Q: What does r²SCAN give for Ba on Hf's site next to C on O's site in monoclinic HfO2 (space group P21/c) (in its lowest form at each charge) (remark: not checked against measurements)?
A: The P_min (q = +2, E_F at VBM), lowest principal value of the elastic dipole tensor P_ij (P > 0 for expansion) is 14.6 eV, the middle of the three eigenvalues of the elastic dipole P, charge state q = +2, Fermi level pinned at the VBM, P > 0 for expansion is 23.8 eV and the elastic dipole tensor, max. principal value (q = +2, E_F at VBM, > 0 for expansion) is 34.6 eV.

Q: What does r²SCAN molecular dynamics give for one impact of a neutral 25 eV He atom on Si(100)-(2×1), with one Cl on each dimer atom (incident along the normal, on a line that passes 1.91 Å from Si 1.2 Å below the top and 0.14 Å from Si 2.5 Å below the top, slab at 0 K) (remark: not checked against measurements; the pseudopotentials make the closest collision's repulsion too low; one trajectory, not a mean)?
A: The number of unhealed bond breaks in the slab is 0.00.